[PBE] LuNi₅ in P6/mmm, +1% [11̄00] uniaxial strain: total magnetic moment per atom = 0.26 μB per atom